Simulation summary

Task: estimate the DFT-HSE06 result for tetragonal AlSnY₂C [P4/mmm].
Answer: mean density of states in a window of roughly ±0.2 eV centred on EF 0.401 states/eV per atom